| compound | space group | case | functional | remark | top optical phonon [cm⁻¹] |
|---|---|---|---|---|---|
| Ir1 Mo1 Nb1 Ti1 | F-43m | - | SevenNet-l3i5 (machine-learned potential) | without LO-TO splitting | 188 |
| Ca1 Cd2 S4 Zn1 | R3m | at the lattice parameters of CaCd2ZnSe4 | DFT-r2SCAN | without LO-TO splitting | 293 |
| Cs1 F2 I1 | P63/mmc | - | DFT-PBEsol | without LO-TO splitting | 463 |
| ordered RuGa0.5Al0.5 | P4/mmm | - | SG4 | without LO-TO splitting | 329 |